Calculated properties

r2SCAN meta-GGA run on Ta8Nb in #139, (110) face, 20.9-Å-thick slab finished: density of states within about 0.2 eV of the Fermi level = 1.309 states/eV per atom
HISS run on L21 MnRh2Al, (110) face, 6.3-Å-thick slab finished: density of states within about 0.2 eV of the Fermi level = 0.294 states/eV per atom, largest spin moment on one atom = 4.452 μB